Simulation summary

According to r²SCANh, stannite Cu2ZnGeSe4 (I-42m) (remark: doubtful) has a theoretical maximum gap around the Fermi energy of 0.777 eV. Experimentally, Cu2ZnGeSe4 (tetragonal) has a band gap of 1.63 eV.